GaAl4AsSb4 in R3m, rhombohedral, (11-20) surface, 8.6 Å thin film
functional: HSE
E_vac − E_CBM: 3.91 eV